DFT results

| compound | system | theory | remark | result |
|---|---|---|---|---|
| N segregated at the Σ3 (111)[1-10] symmetric tilt grain boundary in fcc Cu | one solute atom per 0.66 nm² | r²SCAN | this method missed its lab check | segregation energy at the most stable site, relative to an interstitial site in bulk Cu (negative = favorable segregation) -0.09 eV |
| N-segregated Cu(111)/Ru(0001) coincidence interface | one solute atom per 0.72 nm², matched at 13:12 surface cells, rotated by 16.1°, Ru strained by -2.7% and -2.7% | r²SCAN | not checked against measurements; an idealized interface, with no sites tried inside the Ru | segregation energy at the most stable site, relative to an interstitial site in bulk Cu (negative = favorable segregation) -1.72 eV |
| O at the Cu(111)/TiN(111) coincidence interface with N-terminated TiN | substituting on the most open Cu site, one solute atom per 0.66 nm², matched at 4:3 surface cells, rotated by 30°, TiN strained by -2.4% and -2.4% | r²SCAN | not checked against measurements; an idealized interface, with no sites tried inside the TiN; the solute relaxes over 1 Å off that site | energy change on moving the solute from an interstitial site in bulk Cu to the segregation site 0.42 eV |
| H solute at the Cu(111)∥BLG coincidence-lattice interface | one solute atom per 0.66 nm², matched at 12:13 surface cells, rotated by 16.1°, graphene strained by -1.5% and -1.5% | r2SCAN+rVV10 | not checked against measurements; an idealized interface, with no sites tried inside the graphene | segregation energy at the most stable site, relative to an interstitial site in bulk Cu (negative = favorable segregation) -0.68 eV |